{"formula": "Cs2AgScCl6", "sg": "Fm-3m", "xc": "DFT-HSE06", "theoretical least direct gap [eV]": 4.92, "theoretical band gap with spin-orbit coupling [eV]": 4.86}
{"formula": "HfZr2", "sg": "Cmcm", "xc": "DFT-r2SCAN", "volume [Å³/atom]": 23.1}
{"formula": "Sr4IrZn3", "sg": "Pm", "case": "(101) surface, slab: large", "xc": "BEEF-vdW, on RPBE's structures", "adsorption energy of H2O by BEEF-vdW [eV]": -0.74, "adsorption energy of NH3 by BEEF-vdW [eV]": -0.65, "adsorption energy of H2O less that of NH3 by BEEF-vdW [eV]": -0.091}
{"formula": "Bi5Al3Br12", "sg": "R-3c", "xc": "DFT-r2SCAN", "shear modulus [GPa]": 4, "Young's modulus [GPa]": 12}
{"formula": "YNi2Si", "sg": "Pnma", "xc": "DFT-r2SCAN", "volume [Å³/atom]": 15.0}
{"formula": "cubic TiAl3 (2 2 1) surface", "xc": "DFT-r2SCAN", "surface energy [J/m2]": 1.40}
{"formula": "InV3O9", "sg": "C2/c", "xc": "DFT-HSE06", "least vertical distance from the electrons' band to the next, near its edge, in HSE06, up to 5 eV [eV]": 0.12}
{"formula": "AgBi3S5", "sg": "C2/m", "xc": "r2SCAN+rVV10", "magnetic moment [μB/atom]": 0.00}
{"formula": "LiAg26F27", "sg": "Fm-3m", "xc": "DFT-r2SCAN", "theoretical band gap [eV]": 0.00}
{"formula": "Zn15NiO16", "sg": "Cm", "xc": "r2SCANh", "density [g/cm³]": 5.73, "energy above competing phases [meV/atom]": 24}
{"formula": "ZrNb2C2", "sg": "Immm", "xc": "DFT-r2SCAN", "magnetic moment [μB/atom]": 0.00}
{"formula": "Co3Ni2", "sg": "R-3m", "measured": "Ni0.4Co0.6 (alloy, fcc, Fm-3m): saturation magnetisation 1.4 T", "xc": "DFT-r2SCAN", "largest atomic moment [μB]": 1.97, "magnetisation [T]": 1.52, "size of the spin polarisation at Fermi level [%]": 70, "lead of parallel spins over the best other order [meV per magnetic atom]": 18}
{"formula": "ZnBe3Te4", "sg": "R3m", "case": "neutral v_{Te}", "xc": "r2SCAN+rVV10", "change of the net moment by a vacancy [μB]": 0.00}
{"formula": "ZrSbSe", "sg": "Immm", "xc": "DFT-r2SCAN", "formation energy [eV/atom]": -1.08}
{"formula": "YZrSb (0 0 1) surface", "sg": "I4/mmm", "xc": "RPBE", "adsorption energy of H by RPBE [eV]": -0.28, "adsorption energy of S by RPBE [eV]": -1.85, "adsorption energy of H less that of S by RPBE [eV]": 1.58}
{"formula": "Ti4NiBi2 (1 1 0) surface", "sg": "I4/mcm", "xc": "DFT-r2SCAN", "work function [eV]": 4.71}